Calculated properties

ωB97X-D3(BJ) run on product complex of the gas-phase ligand exchange SnCl₄ + Al(N(CH₃)₂)3 → Sn(N(CH₃)₂)Cl₃ + Al(N(CH₃)₂)2Cl, calculated as a singlet finished: scissile Sn–Cl bond distance = 4.11 Å, Sn-Cl Mayer bond order (bond broken by the reaction) = 0.00, scissile Al–N bond distance = 1.94 Å, Al-N Mayer bond order (bond broken by the reaction) = 0.67, r_Sn–N (bond formed during the reaction) = 2.18 Å, Sn-N MBO (bond formed on reaction) = 0.58
ωB97X-D3(BJ) run on the reactant complex of the gas-phase ligand exchange SnCl2 + Ga(CH3)3 → Sn(CH3)Cl + Ga(CH3)2Cl, singlet finished: scissile Sn–Cl bond distance = 2.35 Å, Sn-Cl Mayer bond order (bond broken by the reaction) = 0.98, scissile Ga–C bond distance = 2.02 Å, Ga-C Mayer bond order (bond broken by the reaction) = 0.86, r_Sn–C (bond formed during the reaction) = 2.85 Å, Sn-C MBO (bond formed on reaction) = 0.23
ωB97X-D3(BJ) run on product complex (PC) for the ligand exchange Sn(CH₃)₂Cl₂(g) + Al(CH₃)₃(g) → Sn(CH₃)₃Cl(g) + Al(CH₃)₂Cl(g), calculated as a singlet finished: scissile Sn–Cl bond distance = 3.42 Å, Sn-Cl Mayer bond order (bond broken by the reaction) = 0.09, scissile Al–C bond distance = 5.48 Å, Al-C Mayer bond order (bond broken by the reaction) = 0.00, r_Sn–C (bond formed during the reaction) = 2.12 Å, Sn-C MBO (bond formed on reaction) = 1.07